ordered Zr0.5Ti0.5Ge (space group No. 59); MACE-MPA-0 (machine-learned potential); volume: 18 Å³/atom
HfGeSiN4 (space group No. 8); PET-OMAD-S+D3(BJ) (machine-learned potential); volume: 10 Å³/atom
W2Mo2SeTe7 (space group Pm), -1.5% uniaxial strain along [010]; rev-vdW-DF2; longest distance from Mo to its first shell of neighbours: 2.749 Å; mean transverse strain: 0.287 %
ScPb2NbO6 (space group No. 25); DFT (PBEsol) (remark: doubtful); mean electron mass: 0.90 m_e
Ga2Al2B3As7 (space group I-4m2), at 5 GPa; DFT (PBEsol); change in volume: -4.798 %
TaMoN2 (space group No. 164), +0.8% equibiaxial strain in (10-10); DFT (PBE); calculated band gap: 0.0 eV
strontium nitride fluoride (space group No. 166); optB88-vdW; elastic constant C33: 93.09 GPa; elastic constant C44: 35.59 GPa; Poisson's ratio (Hill average): 0.235; longitudinal speed of sound in a polycrystal: 5.058 km/s; transverse speed of sound in a polycrystal: 2.978 km/s; elastic Debye temperature: 368.8 K
cubic barium titanate (space group No. 221), +0.5% strain applied along the [110] axis; DFT (r2SCAN); lowest optical phonon at the zone centre (negative if imaginary): -235.9 cm⁻¹; mean electronic relative permittivity: 6.048; long-wavelength refractive index (mean over directions): 2.459; vs experimental value: unstrained BaTiO3 (P4mm): electronic permittivity = 5.76 (square of refractive index); unstrained BaTiO3 (cubic perovskite, Pm-3m): refractive index = 2.4 (single crystal)
TiTaAl6 (space group No. 12); DFT (PBEsol); volume: 16 Å³/atom
KBiTe2 (space group R-3m), on the lattice of TlBiTe2; DFT (r2SCAN); calculated smallest direct gap: 1.660 eV
ordered InGa0.5Al0.5O3 (space group No. 8), -2% equibiaxial strain in (001); DFT (PBEsol); lattice constant a: 11.89 Å; lattice constant b: 3.064 Å; lattice constant c: 6.481 Å; density: 6.150 g/cm³; mean distance to the nearest neighbour: 1.927 Å; shortest distance from In to its first shell of neighbours: 1.978 Å
HfVO4 (space group I41md); SevenNet-l3i5 (machine-learned potential); elastic constant C44: 78.96 GPa; Poisson's ratio (Hill average): 0.308; longitudinal speed of sound in a polycrystal: 6.418 km/s; transverse speed of sound in a polycrystal: 3.380 km/s; elastic Debye temperature: 497.5 K
thortveitite-type indium germanate, +0.8% strain applied along the [100] axis; HSE06@PBE; calculated smallest direct gap: 3.475 eV; vs experimental value: unstrained In2Ge2O7 (C2/m): band gap = 4.43 eV
CsPt2S3 (space group R-3m); PET-OMat-S+D3(BJ) (machine-learned potential); volume: 25 Å³/atom
V2PBr (space group No. 38), pressure: 2.5 GPa; vdW-DF; density of states within about 0.4 eV of the Fermi level: 0.687 states/eV per atom; spin polarisation near the Fermi level: 16.29 %; largest spin moment on one atom: 1.037 μB
Ge5SiP6 (space group No. 8), under uniaxial strain of +2.4% in the [100] direction, other dimensions fixed; PBE+D3(BJ) (remark: doubtful: the gap is so narrow that the bands may be inverted); hole mass (harmonic mean over directions): 0.281 m_e
ordered AlW0.5Mo0.5 (space group No. 12), +2% equibiaxial strain in (001); DFT (r2SCAN); longest distance from W to its first shell of neighbours: 3.237 Å; strain normal to the (001) plane: -1.209 %
ordered GaTe0.25Se0.25S0.5 (space group No. 156), +0.8% equibiaxial strain in (0001); HSE06@PBE; calculated smallest direct gap: 0.859 eV
B2 AlRh (space group Pm-3m); MACE-MPA-0 (machine-learned potential); volume: 14 Å³/atom
PtInSn (space group Pmmn); DFT (PBEsol); energy of formation: -0.5 eV/atom
Au5Sn (space group R32), +0.8% biaxial strain in the (10-10) plane; DFT (PBEsol) (remark: doubtful); energy relative to the unstrained cell: 0.860 meV/atom
In4Se3S (space group Cm); rev-vdW-DF2; hole mass (harmonic mean over directions): 0.118 m_e
ZnTe (space group F-43m); DFT (PBE); energy relative to the wurtzite structure: -6.87 meV/atom
W2MoGeSi5 (space group No. 8); AM05; density of states within about 0.2 eV of the Fermi level: 0.097 states/eV per atom
ordered Hf0.5Zr0.5O2 (space group No. 65); DFT (r2SCAN) (remark: doubtful: it includes the strain energy of another functional's geometry); energy relative to the Pmmn structure: 11.57 meV/atom
MnFe2Pd4Ni5 (space group No. 99), -3.6% equibiaxial strain in (110); PET-OMat-S (machine-learned potential); energy relative to the unstrained cell: 29.03 meV/atom; mean in-plane stress, positive in tension: -10.90 GPa
HfTi3O8 (space group Cm), -1.5% biaxial strain in the (100) plane; PW91; energy relative to the unstrained cell: 4.665 meV/atom; mean in-plane stress, positive in tension: -3.898 GPa
LaBi2FeO6 (space group R3); PET-OMat-S (machine-learned potential); elastic constant C11: 136.9 GPa; elastic constant C12: 114.4 GPa; elastic constant C13: 50.08 GPa; elastic constant C33: 99.47 GPa; elastic constant C44: 23.94 GPa
strontium titanate (space group No. 38); DFT (PBEsol); calculated band gap: 1.9 eV; vs experimental value: SrTiO3 (perovskite, Pm-3m): band gap = 3.3 eV
Sr2HfNbO6 (space group No. 123); SevenNet-0 (machine-learned potential); shear modulus (Hill average): 71.96 GPa; Young's modulus (Hill average): 187.9 GPa; elastic constant C11: 303.5 GPa; elastic constant C12: 85.73 GPa; elastic constant C13: 91.12 GPa; elastic constant C33: 305.0 GPa
BaSr2Ta3O9 (space group No. 65); DFT (PBEsol) (remark: doubtful: it includes the strain energy of another functional's geometry); energy of formation: -2.9 eV/atom
HfGe2SiO8 (space group No. 10); DFT (PBEsol); volume: 10 Å³/atom